{"compound": "Ce₂Rh₆Be", "space_group": "Fm3̄m, cubic", "method": "DFT (r2SCAN)", "bulk modulus [GPa]": 179}